Computed values

Formula  Case  Method  Remark  Shift of the top interface's electron barrier from the stoichiometric interface's [eV]
MFM capacitor at 0 V (ferroelectric: Pca21 Hf₀.₅Zr₀.₅O₂ (111), both electrodes: Rh (111))  6 cation planes thick, ordered alloy, fcc Rh strained to fit the film, abrupt single-domain model, polarization counted from cubic fluorite, with 1/2 O added and 1/2 H added for each outermost cation at its top interface, polarized toward the top interface  RPBE on r²SCAN+rVV10 geometries  not checked against measurements  0.36